First-principles data

## Cs₂C₂ (caesium acetylide) (space group #71)
r2SCAN+rVV10 results
volumetric mass density: 3.51 g/cm³
signed distance to the hull of all other phases (positive above): 229 meV/atom
cohesion energy: 4.07 eV/atom